Simulation summary

Within transition-state theory on HSE06-D3(BJ)//r²SCAN+rVV10, MoOF4 adsorbed on a full inhibitor layer of acetylacetone (enol) (bound by Hacac + NH2* → C5H7O2* + NH3; 3.4 per nm²), less one molecule per cell, on amorphous Si3N4 with 4.3 NH2 and 4.3 NH per nm² (1.16 nm² cell) (remark: not checked against measurements; one patch of a glass that a learned potential made; the slab has a lower form; with estimated vibrations) is found to have an Arrhenius activation energy for molecular desorption (400 °C) of 1.11 eV, a log10 of the rate coefficient for molecular desorption in s⁻¹ at 250 °C of 6.8, a log10 of the rate coefficient for molecular desorption in s⁻¹ at 400 °C of 9.2 and a log10 of the rate coefficient for molecular desorption in s⁻¹ at 550 °C of 10.7.
MoF6 adsorbed on a full inhibitor layer of acetylacetone (enol) (bound by Hacac → C5H7O2* + ½ H2; 2.7 per nm²), less one molecule per cell, on bare (110) face of tungsten (supercell area of 1.48 nm²) was studied in transition-state theory on optB88-vdW//r²SCAN+rVV10 (remark: not checked against measurements; with estimated vibrations), where its Arrhenius activation energy for molecular desorption (400 °C) equals 3.31 eV, its log10 of the rate coefficient for molecular desorption in s⁻¹ at 250 °C equals -15.4, its log10 of the rate coefficient for molecular desorption in s⁻¹ at 400 °C equals -8.2 and its log10 of the rate coefficient for molecular desorption in s⁻¹ at 550 °C equals -3.7.
Bis(tert-butylimido)bis(dimethylamido)molybdenum adsorbed on a full inhibitor layer of trimethoxy(propyl)silane (bound by Si(nPr)(OMe)3 → SiC5H13O2* + CH3O*; 1.7 per nm²), less one molecule per cell, on bare TiN(100) (1.78 nm² cell) was studied in transition-state theory on r²SCAN+rVV10 (remark: not checked against measurements; with estimated vibrations), where its Arrhenius activation energy for molecular desorption (250 °C) equals 1.29 eV, its log10(ν$_{des}$ / s⁻¹) for desorption of the intact molecule at 250 °C equals 24.2, its log10 of the rate coefficient for molecular desorption in s⁻¹ at 150 °C equals 8.8 and its log10 of the rate coefficient for molecular desorption in s⁻¹ at 250 °C equals 11.8.
Within transition-state theory on rev-vdW-DF2//r²SCAN+rVV10, H2 adsorbed on methylated amorphous SiO2 (a model of SiOCH), with 2.8 Si-CH3 and 1.4 OH per nm², carrying the product of O-H* + Ru(EtCp)2 → O-Ru(EtCp)* + EtCpH (1.45 nm² cell) (remark: not checked against measurements; one patch of a glass that a learned potential made; the precursor's own reaction is doubtful; the slab may have a lower form) is found to have an Arrhenius activation energy for molecular desorption (250 °C) of 0.33 eV, a log10 of the rate coefficient for molecular desorption in s⁻¹ at 150 °C of 11.3, a log10 of the rate coefficient for molecular desorption in s⁻¹ at 250 °C of 12.1, a log10 of the rate coefficient for molecular desorption in s⁻¹ at 350 °C of 12.6 and a log10 of the rate coefficient for molecular desorption in s⁻¹ at 450 °C of 12.9.
Mo(CO)6 adsorbed on a full inhibitor layer of ethanol (bound by EtOH + OH* → C2H5O* + H2O; 5.4 per nm²), less one molecule per cell, on amorphous Al$_{2}$O$_{3}$ with 7.2 OH/nm² (supercell area of 1.11 nm²) was studied in transition-state theory on ωB97M-V//r²SCAN+rVV10 (remark: not checked against measurements; one patch of a glass that a learned potential made; the slab has a lower form; with estimated vibrations), where its Arrhenius activation energy for molecular desorption (250 °C) equals 0.69 eV, its log10 of the rate coefficient for molecular desorption in s⁻¹ at 150 °C equals 9.0, its log10 of the rate coefficient for molecular desorption in s⁻¹ at 250 °C equals 10.6 and its log10 of the rate coefficient for molecular desorption in s⁻¹ at 350 °C equals 11.6.
Within transition-state theory on HSE06-D3(BJ)//r²SCAN+rVV10, bis(ethylcyclopentadienyl)ruthenium adsorbed on a full inhibitor layer of (dimethylamino)trimethylsilane (bound by SiMe3(NMe2) + H* → SiC3H9* + C2H7N; 2.5 per nm²), less one molecule per cell, on amorphous HfO2 with 6.7 OH per nm² (1.19 nm² cell) (remark: not checked against measurements; one patch of a glass that a learned potential made; with estimated vibrations) is found to have an Arrhenius activation energy for molecular desorption (250 °C) of 1.14 eV, a log10 of the rate coefficient for molecular desorption in s⁻¹ at 150 °C of 4.7, a log10 of the rate coefficient for molecular desorption in s⁻¹ at 250 °C of 7.3 and a log10 of the rate coefficient for molecular desorption in s⁻¹ at 350 °C of 9.0.
Within transition-state theory on r²SCAN+rVV10, bis(ethylcyclopentadienyl)ruthenium adsorbed on a full inhibitor layer of acetylacetone (enol) (bound by Hacac → C5H7O2* + ½ H2; 2.7 per nm²), less one molecule per cell, on bare (0001) face of cobalt (supercell area of 1.47 nm²) (remark: not checked against measurements; with estimated vibrations) is found to have an Arrhenius activation energy for molecular desorption (250 °C) of 0.90 eV, a log10(ν$_{des}$ / s⁻¹) for desorption of the intact molecule at 250 °C of 18.2, a log10 of the rate coefficient for molecular desorption in s⁻¹ at 150 °C of 7.5, a log10 of the rate coefficient for molecular desorption in s⁻¹ at 250 °C of 9.6 and a log10 of the rate coefficient for molecular desorption in s⁻¹ at 350 °C of 11.0.
RuO4 adsorbed on a full inhibitor layer of iodoethane (bound by EtI → C2H4* + I* + ½ H2; 2.5 per nm²) on bare Ru(0001) (1.57 nm² cell) was studied in transition-state theory on rev-vdW-DF2//r²SCAN+rVV10 (remark: not checked against measurements; its electronic state is in doubt; the inhibitors move aside, over an unknown barrier; with estimated vibrations), where its Arrhenius activation energy for molecular desorption (250 °C) equals 2.92 eV, its log10 of the rate coefficient for molecular desorption in s⁻¹ at 150 °C equals -17.1, its log10 of the rate coefficient for molecular desorption in s⁻¹ at 250 °C equals -10.4 and its log10 of the rate coefficient for molecular desorption in s⁻¹ at 350 °C equals -5.9.
Within transition-state theory on HSE06-D3(BJ)//r²SCAN+rVV10, H2 adsorbed on amorphous TiO2 with 4.1 OH per nm², carrying the product of Ru(dmbd)(CO)3 → Ru(dmbd)(CO)2* + CO (1.46 nm² cell) (remark: not checked against measurements; one patch of a glass that a learned potential made) is found to have an Arrhenius activation energy for molecular desorption (250 °C) of 0.19 eV, a log10 of the rate coefficient for molecular desorption in s⁻¹ at 150 °C of 11.3, a log10 of the rate coefficient for molecular desorption in s⁻¹ at 250 °C of 11.7, a log10 of the rate coefficient for molecular desorption in s⁻¹ at 350 °C of 12.0 and a log10 of the rate coefficient for molecular desorption in s⁻¹ at 450 °C of 12.2.
Tricarbonyl(cycloheptatriene)molybdenum adsorbed on a full inhibitor layer of trimethoxy(propyl)silane (bound by Si(nPr)(OMe)3 → SiC5H13O2* + CH2O* + ½ H2; 2.0 per nm²), less one molecule per cell, on bare (110) face of molybdenum (supercell area of 1.54 nm²) was studied in transition-state theory on rev-vdW-DF2//r²SCAN+rVV10 (remark: not checked against measurements; a structure isn't fully relaxed; with estimated vibrations), where its Arrhenius activation energy for molecular desorption (250 °C) equals 2.16 eV, its log10 of the rate coefficient for molecular desorption in s⁻¹ at 150 °C equals -4.4, its log10 of the rate coefficient for molecular desorption in s⁻¹ at 250 °C equals 0.6 and its log10 of the rate coefficient for molecular desorption in s⁻¹ at 350 °C equals 3.9.
Bis(ethylcyclopentadienyl)ruthenium adsorbed on a full inhibitor layer of aniline (bound by aniline + OH* → C6H6N* + H2O; 2.3 per nm²), less one molecule per cell, on monoclinic ZrO$_{2}$($\bar{1}$11), hydroxylated (4.5 bridging OH per nm²) (supercell area of 1.33 nm²) was studied in transition-state theory on ωB97M-V//r²SCAN+rVV10 (remark: not checked against measurements; with estimated vibrations), where its Arrhenius activation energy for molecular desorption (250 °C) equals 1.26 eV, its log10 of the rate coefficient for molecular desorption in s⁻¹ at 150 °C equals 3.2, its log10 of the rate coefficient for molecular desorption in s⁻¹ at 250 °C equals 6.1 and its log10 of the rate coefficient for molecular desorption in s⁻¹ at 350 °C equals 8.0.
Aniline adsorbed on hydroxylated w-ZnO(0001) with 5.6 bridging OH nm⁻² (supercell area of 1.08 nm²) was studied in transition-state theory on rev-vdW-DF2//r²SCAN+rVV10 (remark: not checked against measurements; includes a rearrangement of the surface; the polar slab has an unscreened field), where its Arrhenius activation energy for molecular desorption (250 °C) equals 1.23 eV, its log10 of the rate coefficient for molecular desorption in s⁻¹ at 150 °C equals 3.7, its log10 of the rate coefficient for molecular desorption in s⁻¹ at 250 °C equals 6.5, its log10 of the rate coefficient for molecular desorption in s⁻¹ at 350 °C equals 8.4 and its log10 of the rate coefficient for molecular desorption in s⁻¹ at 450 °C equals 9.8.
Within transition-state theory on optB88-vdW//r²SCAN+rVV10, bis(ethylcyclopentadienyl)ruthenium adsorbed on a full inhibitor layer of (dimethylamino)trimethylsilane (bound by SiMe3(NMe2) + H* → SiC3H9* + C2H7N; 2.5 per nm²) on disordered RuO2 layer on Ru(0001), with 3.8 OH per nm² (a model of ruthenium's native oxide) (1.57 nm² cell) (remark: not checked against measurements; its electronic state is in doubt; one patch of a glass that a learned potential made; with estimated vibrations) is found to have an Arrhenius activation energy for molecular desorption (250 °C) of 0.83 eV, a log10 of the rate coefficient for molecular desorption in s⁻¹ at 150 °C of 8.4, a log10 of the rate coefficient for molecular desorption in s⁻¹ at 250 °C of 10.3 and a log10 of the rate coefficient for molecular desorption in s⁻¹ at 350 °C of 11.5.